monoclinic Nb$_3$S$_2$O$_2$ in No. 6, P atom occupying a S lattice site (site 3 of 4), with 12.5% phosphorus
functional: PBE
density of states within about 0.4 eV of the Fermi energy: 0.414 states/eV per atom

NbSTe3W, ultrathin sheet
functional: PBEsol
density of states within about 0.4 eV of the Fermi energy: 0.712 states/eV per atom
mixing energy relative to isostructural W$_2$Te$_3$S and Nb$_2$Te$_3$S sheets: 22.65 meV atom⁻¹

orthorhombic TiIrSi in No. 62, neutral Ir monovacancy, 24-atom simulation cell
functional: PBE
remark: doubtful: the average over energy may be far from the value at the Fermi level itself, and can even change the other way
density of states within about 0.4 eV of the Fermi energy: 0.671 states/eV per atom

monoclinic ZrTiMoSi$_6$ in No. 3, Hf atom occupying a Zr lattice site, 1/4 substitution
functional: PBEsol
density of states within about 0.4 eV of the Fermi energy: 0.298 states/eV per atom

orthorhombic Fe$_4$PtNi$_3$ in No. 65, Ir atom occupying a Pt lattice site, 1/4 substitution
functional: PBE
density of states within about 0.4 eV of the Fermi energy: 0.813 states/eV per atom
spin polarisation near the Fermi level: -35.73 %
M$_{tot}$ per cell: 52.02 μB
largest local spin magnetic moment μ$_{spin}$: 2.737 μB

monoclinic Ti$_4$GeSi$_7$ in No. 5, neutral Ge on the Si site (site 4 of 5), 24-atom simulation cell
functional: r2SCAN
density of states within about 0.4 eV of the Fermi energy: 0.344 states/eV per atom

orthorhombic Nb$_2$MoN$_3$ in No. 63
functional: LDA
density of states within about 0.4 eV of the Fermi energy: 0.322 states/eV per atom
Voigt–Reuss–Hill shear modulus: 203.2 GPa
Hill-averaged Young's modulus: 515.3 GPa
Voigt-Reuss-Hill Poisson ratio ν$_{VRH}$: 0.268
polycrystalline longitudinal sound velocity: 8.481 km/s
polycrystalline shear wave velocity: 4.775 km/s

hexagonal trirubidium arsenide (Rb$_3$As) in No. 194, S atom occupying an As lattice site, 1/6 substitution
functional: r2SCAN
density of states within about 0.4 eV of the Fermi energy: 0.138 states/eV per atom

Ta6NbC7 in Immm, Hf substituting for Ta (site 3 of 3), 16.7% Hf
functional: PBEsol
density of states within about 0.4 eV of the Fermi energy: 0.306 states/eV per atom

monoclinic SrRuBi$_2$ in No. 12, neutral Ru monovacancy, 32-atom simulation cell
functional: PBEsol
remark: doubtful
density of states within about 0.4 eV of the Fermi energy: 0.479 states/eV per atom

triclinic Ti$_2$CN in No. 2, neutral Ti monovacancy (next to 3 C and 3 N), 32-atom simulation cell
functional: PBEsol
density of states within about 0.4 eV of the Fermi energy: 0.230 states/eV per atom

Ni4AuCuSn2 in R-3m, neutral Au-on-Ni antisite (next to 1 Au, 3 Cu, 6 Ni and 4 Sn), 32-atom cell
functional: r2SCAN
density of states within about 0.4 eV of the Fermi energy: 0.466 states/eV per atom